Computed values

gaseous Ru(CNMe), name: (methyl isocyanide)ruthenium | ωB97M-V//ωB97X-D3(BJ) | Ru 5s contribution to the orbital occupied by the extra electron at the optimized anion geometry 74 % | Ru 4d contribution to the orbital occupied by the extra electron at the optimized anion geometry 23 % | RMS radius of the excess-electron orbital in the relaxed anion 2.3 Å
gaseous Ru(dmae), name: (2-dimethylaminoethoxo)ruthenium | ωB97M-V//ωB97X-D3(BJ) | Ru 5s contribution to the orbital occupied by the extra electron at the optimized anion geometry 71 % | added-electron orbital character not attributable to occupied free-atom shells (geometry-optimized anion) 19 % | RMS radius of the excess-electron orbital in the relaxed anion 2.5 Å
gaseous Ru(NMe2), name: (dimethylamido)ruthenium | ωB97M-V//ωB97X-D3(BJ) (remark: spin-contaminated) | Ru 5s contribution to the orbital occupied by the extra electron at the optimized anion geometry 83 % | Ru 4d contribution to the orbital occupied by the extra electron at the optimized anion geometry 7 % | added-electron orbital character not attributable to occupied free-atom shells (geometry-optimized anion) 9 % | RMS radius of the excess-electron orbital in the relaxed anion 2.6 Å
gaseous RuO(OH), name: hydroxooxoruthenium | ωB97M-V//ωB97X-D3(BJ) (remark: a ground state's spin is unsure) | Ru 5s contribution to the orbital occupied by the extra electron at the optimized anion geometry 49 % | Ru 4d contribution to the orbital occupied by the extra electron at the optimized anion geometry 35 % | O 2p contribution to the orbital occupied by the extra electron at the optimized anion geometry 14 % | RMS radius of the excess-electron orbital in the relaxed anion 1.8 Å
gaseous Ru(PhEt), name: (ethylbenzene)ruthenium | ωB97M-V//ωB97X-D3(BJ) | Ru 5s contribution to the orbital occupied by the extra electron at the optimized anion geometry 81 % | added-electron orbital character not attributable to occupied free-atom shells (geometry-optimized anion) 14 % | RMS radius of the excess-electron orbital in the relaxed anion 2.8 Å
gaseous Ru(PMe3), name: (trimethylphosphine)ruthenium | ωB97M-V//ωB97X-D3(BJ) (remark: spin-contaminated) | Ru 5s contribution to the orbital occupied by the extra electron at the optimized anion geometry 78 % | Ru 4d contribution to the orbital occupied by the extra electron at the optimized anion geometry 9 % | added-electron orbital character not attributable to occupied free-atom shells (geometry-optimized anion) 11 % | RMS radius of the excess-electron orbital in the relaxed anion 2.8 Å
gaseous Ru(CO)(N2), name: carbonyl(dinitrogen)ruthenium | ωB97M-V//ωB97X-D3(BJ) | Ru 5s contribution to the orbital occupied by the extra electron at the optimized anion geometry 56 % | Ru 4d contribution to the orbital occupied by the extra electron at the optimized anion geometry 41 % | RMS radius of the excess-electron orbital in the relaxed anion 2.0 Å
gaseous Ru(C2H4), name: (ethylene)ruthenium | ωB97M-V//ωB97X-D3(BJ) (remark: spin-contaminated) | Ru 5s contribution to the orbital occupied by the extra electron at the optimized anion geometry 77 % | Ru 4d contribution to the orbital occupied by the extra electron at the optimized anion geometry 6 % | added-electron orbital character not attributable to occupied free-atom shells (geometry-optimized anion) 14 % | RMS radius of the excess-electron orbital in the relaxed anion 2.9 Å
gaseous RuH2, name: ruthenium dihydride | ωB97M-V//ωB97X-D3(BJ) | Ru 5s contribution to the orbital occupied by the extra electron at the optimized anion geometry 50 % | Ru 4d contribution to the orbital occupied by the extra electron at the optimized anion geometry 46 % | H 1s contribution to the orbital occupied by the extra electron at the optimized anion geometry 4 % | RMS radius of the excess-electron orbital in the relaxed anion 1.8 Å